First-principles data

Cd4Se3Te (space group P3m1) by HSE06 → calculated band gap 1.0 eV